Simulation summary

According to transition-state theory on ωB97M-V//r2SCAN+rVV10, the reaction O-Sb(OEt)2* → O-Sb(OH)(OEt)* + CH2=CH2 (alkene elimination; following O-H* + Sb(OEt)3 → O-Sb(OEt)2* + EtOH; the grafted Sb is bonded to one O of the surface) on silanol-terminated SiO₂(101) in the α-cristobalite structure, αOH = 4.9 OH/nm² (single silanols only) (surface supercell of 1.63 nm²) (remark: not checked against measurements) has a log₁₀ of the first-order rate constant for barrier crossing at 100 °C, in s⁻¹ of -18.4, a log₁₀ of the first-order rate constant for barrier crossing at 200 °C, in s⁻¹ of -11.8, a log₁₀ of the first-order rate constant for barrier crossing at 300 °C, in s⁻¹ of -7.5 and a log₁₀ of the first-order rate constant for barrier crossing at 400 °C, in s⁻¹ of -4.4.